Al₄C₂SeS (space group #82) was studied in r2SCANh, where its net magnetic moment μ equals 0.00 μB/atom. ZrFeAl (space group #63) was studied in DFT-r2SCAN (remark: the magnetic order is undecided), where its net magnetic moment μ equals 0.00 μB/atom. Within DFT-r2SCAN, Zr₂₄W₇MoN₄₈ (space group #8) is found to have a net magnetic moment μ of 0.00 μB/atom. Within DFT-r2SCAN, PrRh₂Sn₄ (space group #62) (remark: 4f moments left out) is found to have a net magnetic moment μ of 0.00 μB/atom.